Calculations on C2TaZr(100) surface (P4/nmm) (6.4 Å film) with HSE (remark: doubtful: it includes the strain energy of another functional's geometry) yield an E_surf of 3.51 J m-2.